Compound & Space group & System & Theory & Remark & Result \\
\hline
BaNiO3-type barium titanium sulfide & - & conduction electrons & HSE06 with spin–orbit coupling & - & thermoelectric power at 900 K and a carrier density of 1e+18 cm⁻³ -32 μV/K; thermoelectric power at 900 K and a carrier density of 1e+19 cm⁻³ -78 μV/K; thermoelectric power at 900 K and a carrier density of 1e+20 cm⁻³ -155 μV/K \\
Cs3SiF7 & P4/mbm & - & r2SCAN meta-GGA & - & upper limit of the phonon spectrum 769 cm-1; highest zone-center longitudinal optical phonon frequency 765 cm-1; first moment of the normalized phonon density of states 262 cm-1; Debye characteristic temperature from the first moment of the phonon spectrum 503 K; largest gap in the vibrational density of states (VDOS) 159 cm-1; zero-point vibrational energy 48.7 meV/atom \\
Rh3Pt3B2 & Cmcm & Pt 4f core level, reference: platinum, in space group 225 & r2SCAN meta-GGA & - & core-electron binding energy (CEBE) measured from the Fermi level 71.65 eV; shift in binding energy 0.58 eV; initial-state contribution to the core-level shift 0.21 eV; screening contribution to ΔE$_B$ 0.37 eV \\
Ca2LaTaO6 & Pc & - & r2SCAN meta-GGA & - & RI for light linearly polarised in the direction θ = 20° (from z), φ = 180° (from x) 2.003; n (E ∥ b) 2.032; RI for light linearly polarised in the direction θ = 70° (from z), φ = 0° (from x) 2.044 \\
Mg$_2$MnSc$_2$S$_6$ & C2/m, #12 & - & r2SCAN meta-GGA & - & root-mean-square displacement of Mg along one axis at 0 K 0.060 Å; root-mean-square displacement of Mn along one axis at 0 K 0.054 Å; root-mean-square displacement of Sc along one axis at 0 K 0.047 Å; root-mean-square displacement of S along one axis at 0 K 0.051 Å \\
SrPdSi & P2$_1$3, #198 & - & r2SCAN with spin–orbit coupling & The undoped crystal's own electrons and holes change the coefficient by 10 μV/K or more up to 10²¹ per cm³ at 300 K, up to 10²¹ at 600 K and up to 10²¹ at 900 K, and the second set's often at heavier doping and lower temperature too. Those values hang on the overlap, and on giving electrons and holes the same relaxation time. HSE06 gives these bands no gap & undoped Seebeck coefficient at 300 K 9 μV/K; undoped Seebeck coefficient at 600 K 19 μV/K; undoped Seebeck coefficient at 900 K 28 μV/K \\
lithium neodymium tetraphosphate & C2/c, #15 & at a temperature of 300 K & r2SCAN meta-GGA & - & κ$_L$ 3.3 W m-1 K-1; phonon thermal conductivity of the isotopically pure crystal 3.3 W m-1 K-1; κ$_{lat}$ (grain size 100 nm) 2.3 W m-1 K-1; thermal diffusivity α (lattice only) 1.6 mm²/s; C$_V$ 2.04 MJ/(m³ K); mode-heat-capacity-weighted average anharmonic linewidth as a percentage of frequency 1.7 \\
LuCuIn & P-62m & - & r2SCAN meta-GGA & - & plasma energy ħω_p 4.1 eV; root mean square electron velocity on the Fermi surface 0.65 ×10⁶ m/s; ħω_ln 10 meV; ħω̄_2 12 meV; product λ⟨ω²⟩ of electron-phonon coupling strength and mean-square phonon energy 39 meV²; λ-weighted median phonon energy 11 meV \\
AuGaSe$_2$ & P4$_2$/m, #84 & - & r2SCAN+rVV10 & - & Au–Se nearest-neighbor distance 2.42 Å; Ga–Se nearest-neighbor distance 2.45 Å \\
NaCuZr$_2$F$_{11}$ & P-1, #2 & - & r2SCAN meta-GGA & - & vibrational Helmholtz free energy at 50 K 50 meV/atom; vibrational Helmholtz free energy at 100 K 47 meV/atom; vibrational Helmholtz free energy at 200 K 33 meV/atom; vibrational Helmholtz free energy at 298 K 10 meV/atom; vibrational Helmholtz free energy at 600 K -99 meV/atom; vibrational Helmholtz free energy at 1000 K -300 meV/atom \\
cubic perovskite strontium metasilicate & - & hole carriers & r2SCAN with spin–orbit coupling & - & thermoelectric power at 600 K and a carrier density of 1e+18 cm⁻³ 782 μV/K; thermoelectric power at 600 K and a carrier density of 1e+19 cm⁻³ 584 μV/K; thermoelectric power at 600 K and a carrier density of 1e+20 cm⁻³ 387 μV/K; thermoelectric power at 600 K and a carrier density of 1e+21 cm⁻³ 197 μV/K \\
Ba$_2$TbSbO$_6$ & Fm-3m, #225 & - & r2SCAN meta-GGA & has imaginary modes & highest polar longitudinal optical phonon frequency 713 cm-1 \\
Ho$_2$Te$_4$O$_{11}$ & C2/c, #15 & at a temperature of 300 K & r2SCAN meta-GGA & - & κ$_L$,a 3.2 W m-1 K-1; lattice thermal conductivity κ$_l$ in the b direction 2.6 W m-1 K-1; LTC along the c-axis 2.3 W m-1 K-1 \\
Zn$_2$GaO$_2$N & Cmc2$_1$, #36 & hole carriers & HSE06 with spin–orbit coupling & - & thermoelectric power at 600 K and a carrier density of 1e+18 cm⁻³ 736 μV/K; thermoelectric power at 600 K and a carrier density of 1e+19 cm⁻³ 538 μV/K; thermoelectric power at 600 K and a carrier density of 1e+20 cm⁻³ 343 μV/K; thermoelectric power at 600 K and a carrier density of 1e+21 cm⁻³ 171 μV/K \\
ZnAl$_2$GeN$_4$ & I-42m, #121 & - & r2SCAN meta-GGA & - & stiffness coefficient c$_{11}$ 294 GPa; stiffness coefficient c$_{12}$ 151 GPa; stiffness coefficient c$_{13}$ 158 GPa; stiffness coefficient c$_{33}$ 285 GPa; stiffness coefficient c$_{44}$ 169 GPa; stiffness coefficient c$_{66}$ 168 GPa \\
Ca$_2$MgAs$_2$ & Cmc2$_1$, #36 & - & r2SCAN+rVV10 and r2SCAN & - & strongest infrared line wavenumber 192 cm-1; integrated intensity of the strongest infrared absorption band 449 km/mol; infrared intensity sum 1780 km/mol; highest polar longitudinal optical phonon frequency 334 cm-1 \\